First-principles data

crystal, symmetry, functional, calculated bandgap [eV]
LiBiO2, P4/nmm, HSE06, 1.68
LiFeSe2, Pna21, HSE06, 2.17